{"formula": "alpha-Al2O3", "sg": "R-3c", "case": "interstitial Zn", "xc": "HSE06 hybrid DFT", "remark": "a lower state may be missing; this method missed its lab check", "most positive stable charge state [e]": 2, "lower end of the stable charge-state range [e]": -2}